Calculated properties

Fr2Rb3AtO6 in C2/m; r2SCAN shifted to the HSE06 gap; refractive index at long wavelengths: 1.84; electronic permittivity: 3.38; refractive index at 589 nm: 1.90; birefringence at long wavelengths: 0.031; birefringence at 589 nm: 0.049; onset of direct absorption at 1 per μm: 2.96 eV
C40H32N2O2 in C2, no. 5; r2SCAN+rVV10 shifted to the HSE06 gap; refractive index at long wavelengths: 1.88; electronic permittivity: 3.52; refractive index at 589 nm: 1.96; birefringence at long wavelengths: 0.219; birefringence at 589 nm: 0.257; Abbe number: 13
CsCaBiCl6 in P312, no. 149; r2SCAN shifted to the HSE06 gap + spin-orbit coupling; refractive index at long wavelengths: 1.76; electronic permittivity: 3.10; refractive index at 589 nm: 1.82; birefringence at long wavelengths: 0.014; birefringence at 589 nm: 0.017; Abbe number: 17
YO in P-3m1, no. 164; r2SCAN+rVV10 shifted to the HSE06 gap; refractive index at long wavelengths: 2.88; electronic permittivity: 8.32; refractive index at 589 nm: 2.64; birefringence at long wavelengths: 0.339; birefringence at 589 nm: 0.174; onset of direct absorption at 1 per μm: 1.44 eV